Simulation summary

When atomic O adsorbed on Ru(0001) precovered with 3.9 C per nm² (1.02 nm² cell) is calculated with optB88-vdW//rev-vdW-DF2 (remark: the same calculation in rev-vdW-DF2 missed its lab check on clean surfaces; the layer rearranges into a higher form than its reference, and a lower one may exist; the search may have missed a lower arrangement of the layer), the formation energy relative to H2O(g) and H2(g) is 0.04 eV and the change in adsorbate binding energy from the clean surface (positive = weakened, negative = strengthened) is 0.73 eV.